compound & system & method & weight of V-centered 3d orbitals in the vertical-ionization hole orbital [%] & RMS radius of the vertically ionized orbital [angstrom] \\
\hline
gaseous VH(NHMe)3 & name: hydridotris(methylamido)vanadium & ωB97M-V//ωB97X-D3(BJ) & 89 & 1.1 \\